SrNi3O4 [Cmmm] | MACE-MPA-0 (machine-learned potential) (remark: without LO-TO splitting) | ω_max(Γ): 371 cm^-1
BaAu2HfSe4 [I222] | PET-OMAD-S (machine-learned potential) (remark: without LO-TO splitting) | ω_max(Γ): 230 cm^-1
Hg8S3Se4Te [P4/mmm] | PET-MAD-S 1.6 (machine-learned potential) (remark: without LO-TO splitting) | ω_max(Γ): 222 cm^-1
La2CdZnP2O2 [P-4m2] | DFT (PBEsol) (remark: without LO-TO splitting) | ω_max(Γ): 432 cm^-1
MoAl5 [R32] | EAM (force field) (remark: doubtful: it relaxed to a cell whose proportions differ from the given one's by over 8%; without LO-TO splitting) | ω_max(Γ): 268 cm^-1
TiMnPtTl [F-43m] | PET-OMat-S (machine-learned potential) (remark: without LO-TO splitting) | ω_max(Γ): 150 cm^-1
CuZnS2O8 [C2/m] | SevenNet-l3i5 (machine-learned potential) (remark: without LO-TO splitting) | ω_max(Γ): 1115 cm^-1
Gd2Si2O7 [C2/m] | SevenNet-l3i5+D3(BJ) (machine-learned potential) (remark: without LO-TO splitting) | ω_max(Γ): 1050 cm^-1
InAl5AsSb5 [P3m1] | MACE-MPA-0 (machine-learned potential) (remark: without LO-TO splitting) | ω_max(Γ): 314 cm^-1
In2Pb [Fm-3m] | DFT (PBEsol) (remark: without LO-TO splitting) | ω_max(Γ): 90 cm^-1
VMoB [Cmcm] | PET-OMat-S (machine-learned potential) (remark: without LO-TO splitting) | ω_max(Γ): 726 cm^-1
CrCo3 [I4/mmm] | SevenNet-0 (machine-learned potential) (remark: without LO-TO splitting) | ω_max(Γ): 224 cm^-1
LaY4 [I4/m] | DFT (PBEsol) (remark: without LO-TO splitting) | ω_max(Γ): 129 cm^-1
V5CuC2 [Immm] | DFT (PBEsol) (remark: without LO-TO splitting) | ω_max(Γ): 673 cm^-1
Na2SiSe3 [Cmc21] | SevenNet-0 (machine-learned potential) (remark: without LO-TO splitting) | ω_max(Γ): 439 cm^-1
TaCrIrNi [Pmmm] | DFT (PBEsol) (remark: without LO-TO splitting) | ω_max(Γ): 271 cm^-1
W2Mo2CrN5 [P3m1] | PET-OMat-S (machine-learned potential) (remark: without LO-TO splitting) | ω_max(Γ): 547 cm^-1
Zr2Sn2S5Se3 [P3m1] | PET-OMat-S+D3(BJ) (machine-learned potential) (remark: without LO-TO splitting) | ω_max(Γ): 342 cm^-1
Ag4PdCu3 [C2/m] | EAM (force field) (remark: without LO-TO splitting) | ω_max(Γ): 221 cm^-1
SrAgTeCl [P4/nmm] | DFT (PBEsol) (remark: without LO-TO splitting) | ω_max(Γ): 233 cm^-1
Pt2NiCuAl6 [P3m1] | MACE-MPA-0 (machine-learned potential) (remark: without LO-TO splitting) | ω_max(Γ): 374 cm^-1
Rb2TiWN4 [I-4] | MACE-MPA-0 (machine-learned potential) (remark: without LO-TO splitting) | ω_max(Γ): 995 cm^-1
WIr2Co [Ama2] | HSE06 hybrid DFT (remark: doubtful; without LO-TO splitting) | ω_max(Γ): 267 cm^-1
Cs2IrCl2Br4 [I4/mmm] | SevenNet-0 (machine-learned potential) (remark: without LO-TO splitting) | ω_max(Γ): 290 cm^-1
CdPb4Se5 [I4/mmm] | PET-OMat-S (machine-learned potential) (remark: without LO-TO splitting) | ω_max(Γ): 162 cm^-1
CaAg6Si2 [P4/mmm] | DFT (PBEsol) (remark: without LO-TO splitting) | ω_max(Γ): 428 cm^-1
In4ZrTe4 [P-1] | r2SCAN meta-GGA (remark: without LO-TO splitting) | ω_max(Γ): 165 cm^-1
CoNi2Li [P4/mmm] | DFT (PBEsol) (remark: without LO-TO splitting) | ω_max(Γ): 412 cm^-1
PdCdCu3 [C2/c] | DFT (PBEsol) (remark: without LO-TO splitting) | ω_max(Γ): 238 cm^-1
Cs2NaCoC6N6 [Fm-3m] | DFT (PBEsol) (remark: without LO-TO splitting) | ω_max(Γ): 2207 cm^-1
Zn5In2Se8 [I-4m2] | SevenNet-0 (machine-learned potential) (remark: without LO-TO splitting) | ω_max(Γ): 205 cm^-1
RbTlSc2S4 [P-6m2] | PET-MAD-S 1.6+D3(BJ) (machine-learned potential) (remark: without LO-TO splitting) | ω_max(Γ): 370 cm^-1